(111)-oriented bixbyite-phase In₂O₃ with HCl adsorbed on its previously bare surface at an areal density of 0.6 nm⁻², reaction HCl(g) → HCl(surface, split or whole), surface unit cell of 1.78 nm² by HSE06//r2SCAN+rVV10 (remark: not checked against measurements) => mean reaction energy (from zero up to this coverage) -2.45 eV
amorphous InGaZnO4 of low density (4.75 g/cm³), Zn atom (bonded to 4 O; 3.30 Å from the defect) at an O vacancy holding one H (charge -1; as H on metal; the missing O was bonded to 1 Ga and 3 Zn; nearest metals Ga at 1.7 Å, Zn at 1.8 Å, Zn at 2.1 Å, Ga at 3.7 Å and In at 3.7 Å) by LAK on r2SCAN geometries (remark: such values missed their lab check; a learned potential made the glass; it may ionize in a larger cell; metals trap two of the electrons, and in HSE06 such forms are almost never as stable as charge +1) => quadrupole coupling C_Q of ⁶⁷Zn 27.1 MHz
Mo(110) (clean surface), reacted MeOH (split into CH3O (on Mo) and H (on Mo)), coverage 0.89 × 10¹⁴ cm⁻² by r2SCAN on r2SCAN+rVV10 geometries (remark: other products may be lower) => work function with the adsorbate 4.15 eV
aqueous-phase reaction of H₃PO₄ with GeH(GeH₃)₂–OH (germanium cluster model) that breaks the Ge–O bond, 3 added explicit waters, c(etchant) = 1 mol/L, along the associative path by PBE0-D3(BJ)/SMD//B3LYP-D4 (remark: this method missed its lab check; rough, as its top isn't a saddle) => Gibbs energy barrier at 25 °C (largest rise from the reactants or any minimum reached first) 47.9 kJ/mol, log10 of the Eyring rate per bond in s⁻¹ (25 °C, 1 mol/L of etchant) 4.4
bare Ru(0001) slab, reaction Ru(EtCp)(dmpd) → C14H19Ru* + H* (by C-H scission; Ru(EtCp)(dmpd) = (2,4-dimethylpentadienyl)(ethylcyclopentadienyl)ruthenium) at a full inhibitor layer of acetic acid (bound by AcOH → C2H3O2* + ½ H2; 7.6 per nm²), less one molecule per cell,, in-plane cell area 1.57 nm², pressure of the gas 10 Pa by transition-state theory on rev-vdW-DF2//r2SCAN+rVV10 (remark: not checked against measurements; with estimated vibrations) => Arrhenius activation energy of the reaction from the adsorbed state (250 °C) 1.61 eV, log10 of the rate constant of the reaction from the adsorbed state in s⁻¹ (250 °C) -1.5, log10 of the reaction probability per collision (250 °C) -17.1
4H-SiC (P6₃mc), N-F pair (N_C–F_C), 4H polytype, charge -1, spin 1/2, on the hexagonal site of C and the quasi-cubic site of C, about C1 symmetry, nucleus: Si with 3 C at 1.88 to 1.96 Å and 1 F at 2.01 Å, with the most spin by HSE06 => net spin on the atom (in its Voronoi cell) 0.251 electrons, net s spin on the atom (in its PAW sphere) 0.039 electrons, net p spin on the atom (in its PAW sphere) 0.082 electrons, net d spin on the atom (in its PAW sphere) 0.009 electrons
tetragonal Ir₅Sn₇ (I4mm), r2SCAN-relaxed structure by HSE06 + Boltzmann transport with a constant relaxation time (remark: the same calculation in r2SCAN missed its lab check on Hall coefficients for a constant mean free path) => ordinary weak-field Hall coefficient at 295 K (negative if electron-like) (field along a) 13.6 ×10⁻¹⁰ m³/C, ordinary weak-field Hall coefficient at 295 K (negative if electron-like) (field along c) 12.9 ×10⁻¹⁰ m³/C, ordinary weak-field Hall coefficient at 295 K (negative if electron-like) (averaged over directions) 13.4 ×10⁻¹⁰ m³/C
elementary step SiI₂N(C(CH₃)(NCH(CH₃)₂))(CH(CH₃)₂)* → SiIN(C(CH₃)(NCH(CH₃)₂))(CH(CH₃)₂)* + I* over NiSi₂(111) with Si termination by rev-vdW-DF2 (remark: not checked against measurements) => reaction energy (each species adsorbed separately) -0.60 eV
amorphous Al₂O₃ surface at a coverage of 7.2 OH per nm², C atom (in C6H19AlN3; bonded to 3 H and N; C-N 1.48 Å; one of 2 alike) of reacted Al(NMe2)3 (turned into C6H19AlN3 (with H from the slab, on Al and O)), coverage 0.90 × 10¹⁴ cm⁻² by r2SCAN ΔSCF on r2SCAN+rVV10 geometries (remark: not checked against measurements; one small patch, and a learned potential made the glass; the surface is metastable, as it has a lower form; other products may be lower) => core-level C 1s binding-energy shift (relative to C bonded to 3 H and N in gaseous Al(NMe2)3) 0.82 eV, initial-state part of the C 1s shift (relative to C bonded to 3 H and N in gaseous Al(NMe2)3) 1.54 eV, final-state (screening) part of the C 1s shift (relative to C bonded to 3 H and N in gaseous Al(NMe2)3) -0.72 eV
reaction IrF₂(NH₂)(g) → IrF₂(g) + NH₂(g) by CCSD(T)//ωB97X-D3(BJ) (remark: not checked against measurements) => bond dissociation energy at 0 K 2.70 eV
gaseous ZrO(OH), name: hydroxooxozirconium by ωB97M-V//ωB97X-D3(BJ) => change in the cation's energy on relaxing from the neutral's geometry -0.11 eV, change in the anion's energy on relaxing from the neutral's geometry -0.04 eV
an isolated pair of neutral Mo and Hg atoms, lowest electronic state found, classical scattering by the repulsive part of the potential, by centre-of-mass energy by scalar-relativistic CCSD(T) (remark: not checked against measurements) => momentum-transfer cross section (at 100 eV) 5.51 Å², momentum-transfer cross section (at 300 eV) 3.52 Å²
MeOH adsorbed on bare NiSi(010), in the setting Pnma, whose b is the shortest axis, coverage 0.89 per nm², intact by vdW-DF2 (remark: not checked against measurements; the thin slab distorts; the surface is metastable, as it has a lower form) => adsorption energy (negative if bound) -0.55 eV
Hf₀.₅Zr₀.₅O₂ (polar orthorhombic Pca2₁) doped with Y on 6.25% of the cation sublattice and charge-balanced by vacancies on 1.56% of O sites, (001) thin film under 0% epitaxial strain, equal biaxial, one Hf₁₅Zr₁₅Y₂O₆₃ SQS supercell, single-domain, Cartesian 1 along the longest lattice vector of the polar cell, 3 along +P with fluorite as the zero of polarization by PBEsol (remark: not checked against measurements) => piezoelectric constant d33,f of a clamped film (along its normal) -3.62 pm/V
a vacancy of O at the 180° domain wall on (110) in polar orthorhombic (Pca21) Hf0.5Zr0.5O2, with the tetragonal pattern reversed and the polar layers in register, cations ordered in planes that alternate along c, charge 0, defect at (0.25, 0.75, 0.25) of the non-polar parent's cell, 3-fold O site, one defect per 74 Å² of wall by LDA on r2SCAN+rVV10 geometries (remark: not checked against measurements) => binding energy to the wall (positive if they attract) 0.293 eV, size of its energy difference between the two domains 0.000 eV
gaseous BMe2Br by PBE0-D3(BJ) => B-C distance (centre to ligand) 1.555 Å, B-Br distance (centre to ligand) 1.935 Å, intrinsic atomic orbital charge on the central B 0.30 e, Bader charge on the central B 1.93 e
gas-phase reaction SiBr3I → SiBr2I + Br by a collision-limit estimate on ωB97M(2)//PBE0-D3(BJ) with Lindemann falloff (remark: not checked against measurements) => log10 of an upper bound on the rate constant in s⁻¹ (300 °C, in 100 Pa of N2) -16.7
gaseous HfF4(SMe2), name: (dimethyl sulfide)tetrafluorohafnium by ωB97M-V//ωB97X-D3(BJ) => S 3p share of the extra electron's orbital in the fragmented anion 75 %, C 2p share of the extra electron's orbital in the fragmented anion 15 %, root-mean-square radius of the extra electron's orbital in the fragmented anion 2.0 Å
germanium (100) surface, initially bare with p(2×2) buckled dimers, with 4.7 × 10¹⁴ H atoms/cm² adsorbed, surface unit cell of 1.28 nm² by HSE06//r2SCAN+rVV10 (remark: r2SCAN+rVV10 missed its lab check on level shifts) => shift of the vacuum level from the unmodified surface (against the potential deep in the slab) -0.09 eV
gas-phase bond fission of MoBr(CO)₄ yielding Mo(CO)₄ + Br by r2SCAN-D4//ωB97X-D3(BJ) (remark: not checked against measurements) => bond dissociation energy at 0 K 2.58 eV
aqueous half-reaction [Ce(H2PO4)(H2O)8]³⁺ + e⁻ ⇌ [Ce(H2PO4)(H2O)7]²⁺ + H2O, ligand, in any protonation state: phosphate by ωB97M-V/SMD//B3LYP-D4 with 12 explicit outer waters (remark: the method's mean absolute error on like measurements is 0.19 V) => standard reduction potential vs SHE 2.11 V
anatase TiO₂ (001) (bulk I41/amd, free-standing slab, 6 cation layers), 2×2 cell, with 1 × (O replaced by 2 Cl) on each face per 57 Å² cell by r2SCAN+rVV10 (remark: not checked against measurements; the k-mesh can miss a band edge) => electron affinity (from the bulk band edge, mean of both faces) 6.00 eV
splitting of chemisorbed SiI₃OH into adsorbed SiI₂OH and an iodine adatom on Si-terminated Mo₃Si(110) by RPBE//rev-vdW-DF2 (remark: the barrier may be too low, as DFT didn't follow the whole path) => activation barrier from the adsorbed reactant 0.36 eV, energy of the transition state relative to the gas-phase reactant -0.39 eV
H₂O₂ on hydroxylated monoclinic ZrO₂(1̄11) with 4.5 bridging OH per nm², coverage 0.75 per nm², reacted: split into O2H (on Zr) and H (on O), 1 O-H bond opened by HSE06-D3//r2SCAN+rVV10 (remark: not checked against measurements; other products may be lower) => reactive adsorption energy from the gas (negative if exothermic) -1.47 eV